Crystal	Symmetry	Method	Remark	Energy of mixing from Cs4Ag2PAs and Rb4Ag2PAs in the Amm2 structure [meV/atom]
Ag2AsCs2PRb2	Pm	Hartree-Fock	doubtful: it includes the strain energy of another functional's geometry	1.223
CsRb3Ag2PAs	Pm	DFT-LDA	doubtful: it includes the strain energy of another functional's geometry	5.138